{"compound": "a-Ga-Zn-O (cation ratio Ga:Zn = 1:2)", "system": "O atom (bonded to 1 Ga and 3 Zn; 3.79 Å from the defect) at an O vacancy holding two H (charge 0; as two H on metals; the missing O was bonded to 1 Ga and 3 Zn; nearest metals Zn at 2.0 Å, Ga at 2.2 Å, Zn at 2.3 Å, Zn at 2.3 Å and Ga at 3.3 Å)", "method": "LAK on r2SCAN geometries", "remark": "such values missed their lab check; a learned potential made the glass", "¹⁷O C_Q [MHz]": -2.58}
{"compound": "amorphous SiO2 with 4.1 OH groups/nm²", "system": "Zn atom (bonded to 2 O of the surface) of the adsorbed product of the step O-H* + O-Zn(OH)* → (O)2Zn* + H2O (earlier: ZnMe2 binds at O-H and loses Me as CH4, then H2O replaces the grafted group's Me with OH, releasing CH4), surface concentration Γ = 0.69 nm⁻²", "method": "PBEsol ΔSCF on r2SCAN+rVV10 geometries", "remark": "not checked against measurements; one small patch, and a learned potential made the glass; the surface is metastable, as it has a lower form; the product may have lower forms", "core-level Zn 2p3/2 binding-energy shift (relative to Zn bonded to 2 C in gaseous ZnMe2) [eV]": 0.25}
{"compound": "Si vacancy with added 3 H near the interface of SiO2 on 4H-SiC(11-20)", "system": "d = 2.3 Å into 4H-SiC from interface 1", "method": "HSE06", "remark": "one site in one model; this method missed its lab check", "0/-1 CTL referenced to the 4H-SiC VBM [eV]": 1.48}
{"compound": "non-crystalline In–Ga–Zn oxide with [In]:[Ga]:[Zn] = 3:2:1", "system": "Ga atom (bonded to 4 O; 3.41 Å from the defect) at interstitial H (charge +1; as a hydroxyl; nearest metals Ga at 2.4 Å, In at 2.6 Å, Ga at 2.7 Å, Ga at 2.7 Å and In at 3.2 Å)", "method": "r2SCAN", "remark": "not checked against measurements; a learned potential made the glass; without the cell's charged background, about 0.2 eV higher per unit of positive charge; with the core hole its sign may differ", "initial-state contribution to the Ga 1s binding energy shift from the average over Ga atoms in the defect-free film [eV]": 0.32, "defect-induced initial-state shift in the Ga 1s binding energy of the same atom [eV]": 0.06}
{"compound": "non-crystalline In–Ga–Zn oxide with [In]:[Ga]:[Zn] = 2:1:3", "system": "O atom (bonded to 2 In and 1 Zn at 1.89 to 2.10 Å), defect-free quenched configuration #7", "method": "r2SCAN", "remark": "such values missed their lab check; a learned potential made the glass", "¹⁷O C_Q [MHz]": 4.52, "η (EFG)": 0.36}
{"compound": "Ni3Si (trinickel silicide)", "space_group": "Pm-3m", "system": "Ag_i diffusion", "method": "optB86b-vdW on r2SCAN geometries", "remark": "not checked against measurements", "3D migration barrier [eV]": 1.57, "formation energy of the highest transition state for Ag migration, referenced to bulk Ag [eV]": 6.26}
{"compound": "Mo", "space_group": "Im-3m", "system": "ordered alloy with Os on 1 of 16 Mo sites, neutral Mo15Os cell of symmetry Pm-3m, in tension along [100], other stresses relaxed", "method": "r2SCAN", "stored elastic energy at 1% elongation [meV atom⁻¹]": 1.8, "stored elastic energy at 2.5% elongation [meV atom⁻¹]": 11.0, "stored elastic energy at 5% elongation [meV atom⁻¹]": 42.4, "stored elastic energy at 7.5% elongation [meV atom⁻¹]": 89.8, "stored elastic energy at 10% elongation [meV atom⁻¹]": 148.0, "stored elastic energy at 11.2% elongation [meV atom⁻¹]": 179.7}
{"compound": "O-modified Al(111) (14.5 O nm⁻² added to the bare surface)", "system": "recoil ejection of O from the surface, primary knock-on atom O in the topmost position, 3 O–Al bonds to the slab, directed along the normal toward vacuum, 0.83 nm² cell, 0 K", "method": "PBEsol on r2SCAN geometries", "remark": "the same calculation in r2SCAN missed its lab check on differences between elements' cohesive energies", "rigid dissociation energy for loss of neutral O (no atoms relaxed) [eV]": 8.88}
{"compound": "hexagonal gallium nitride", "system": "K dopant on a Ga site (K_Ga), charge 0, spin 1, about Cs symmetry, nucleus: Ga with 4 N at 1.92 to 1.96 Å, 1.96 Å from the atom with the most spin, mean of 2 alike", "method": "DD-PBE0 on HSE06 geometries", "⁶⁹Ga nuclear quadrupole coupling eQV_zz/h [MHz]": 18.8, "Voronoi spin population of the atom [electrons]": -0.003}
{"compound": "H-covered GaP(001)-2×2", "system": "neutral Be atom on Ga's site, 1 H/dimer, cell area 1.18 nm²", "method": "r2SCAN+rVV10", "⟨d(Be–host)⟩ for Be in atomic layer 2 [angstrom]": 2.20, "d̄_Be-host, fourth atomic layer [angstrom]": 2.17, "mean distance from beryllium in the sixth atomic layer to its bonded host neighbours [angstrom]": 2.21, "mean length of the Be atom's bonds to the host (in the eighth atomic layer) [Å]": 2.20, "mean length of the Be atom's bonds to the host (in the tenth atomic layer) [Å]": 2.21}
{"compound": "a single Zn adatom at a close-packed step of W(110)", "method": "r2SCAN+rVV10", "remark": "the slab's magnetism may be an artefact", "step attachment energy at the ascending step edge, relative to the terrace (negative if bound to the step) [eV]": -0.589}
{"compound": "freestanding ZnO thin film with (0001) orientation and 6 cation layers derived from the wurtzite structure (P63mc)", "system": "2×2 in-plane cell, positive termination decorated with Cl⁻ and negative termination with H⁺, 1 of each per 36 Å²", "method": "r2SCAN+rVV10", "remark": "not checked against measurements", "interlayer separation Δz between cation planes 1 and 2 (plane 1 at the positive polar surface) [angstrom]": 2.504, "interlayer separation Δz between cation planes 2 and 3 (plane 1 at the positive polar surface) [angstrom]": 2.540, "interlayer separation Δz between cation planes 3 and 4 (plane 1 at the positive polar surface) [angstrom]": 2.544, "interlayer separation Δz between cation planes 4 and 5 (plane 1 at the positive polar surface) [angstrom]": 2.545, "interlayer separation Δz between cation planes 5 and 6 (plane 1 at the positive polar surface) [angstrom]": 2.551}
{"compound": "adsorbate-free InP(110)", "system": "etch step *InCl + Cl2(g) → *InCl-Cl + Cl (on 1 P), where Cl is shared with In (Cl2 splitting its Cl-Cl bond; once the site has reacted with 1 Cl2), simulation cell with a 1.47 nm² cross-section parallel to the surface", "method": "r2SCAN+rVV10", "remark": "not checked against measurements; a barrierless path may exist; a higher saddle may lie on the way; a lower path may exist; the saddle covers only a later part of the step", "barrier height measured from the initial state of the reaction path [eV]": 0.55, "transition-state energy relative to the separated reactants [eV]": -2.42}
{"compound": "MoTe2 (2H polytype, P63/mmc) containing 5.4×10²⁰ W atoms per cm³ on 4.17% of its Mo lattice sites", "system": "layered bulk, neutral dopants in a periodic supercell, undoped r2SCAN+rVV10 lattice parameters, without SOC", "method": "r2SCAN on r2SCAN+rVV10 geometries", "remark": "not checked against measurements", "ratio of free-carrier concentration in the host bands to dopant concentration": 0.00}
{"compound": "transition state of the gas-phase ligand exchange Co(Me-amd)2 + Al(CH3)3 → Co(Me-amd)(CH3) + Al(Me-amd)(CH3)2", "system": "quartet path, step 1 of 2; Me-amd: N,N'-dimethylacetamidinate", "method": "ωB97X-D3(BJ)", "spin density summed over the first reactant's atoms": 2.92}
{"compound": "gaseous HBr", "system": "name: hydrogen bromide", "method": "binary-encounter-Bethe (BEB) theory on G0W0 levels//ωB97X-D3(BJ)", "remark": "this method missed its lab check", "peak electron-impact total ionization cross section (TICS) [Å²]": 4.67}